DFT results

Task: estimate the TASK on r²SCAN+rVV10 geometries result for a shorted FeCAP made of (001)-oriented Pca21 Hf0.5Zr0.5O2 and Ir(111) electrodes (8 cation planes thick, ordered alloy, fcc Ir strained to fit the film, abrupt single-domain model, polarization counted from cubic fluorite) (remark: the same calculation in r2SCAN+rVV10 missed its lab check; the electrode is strained by up to 6.7%; includes any change in the interface's bonding).
Answer: ferroelectric modulation of the electron barrier height (polarisation away from minus towards the electrode) -0.49 eV

Q: What does r2SCAN meta-GGA give for Pd2In (Pnma) (remark: not checked against measurements)?
A: The fraction of the Fermi surface area on open sheets is 98 % and the S_e,closed/S_FS (area ratio, closed electron pockets to total Fermi surface) is 2 %.

Task: estimate the TASK on r²SCAN geometries result for Sb-doped ZnTe (F-43m, 6.25% of Te sites substituted, 1.1×10²¹ cm⁻³) (periodic array of neutral dopants, at the undoped r2SCAN+rVV10 lattice, no spin-orbit coupling) (remark: the same calculation in HSE06 missed its lab check).
Answer: computed doped-minus-undoped band gap difference using the host-like band edges -0.131 eV

Task: estimate the HISS result for Sr on Hf's site next to interstitial Li in monoclinic HfO2 (P21/c) (net spin 0 μB at charge +1 and 1 μB at charge 0) (remark: one charge is never the lowest (negative U); the carrier changes its orbital on the way; one vibration describes it poorly; from an extrapolated curve; such barriers missed their lab check, and real ones can be far lower).
Answer: classical barrier for electron capture at charge state +1 (configuration-coordinate diagram) 0.01 eV and Marcus electron-capture barrier, q = +1 0.03 eV